First-principles data

At the TASK level, the (110) surface of Sc2FeIn in P4/mmm (9.0 Å film) (remark: doubtful) shows a workfunction of 3.69 eV. According to BLYP, the (110) surface of NbPd in P4/mmm (9.8 Å film) has a workfunction of 3.87 eV.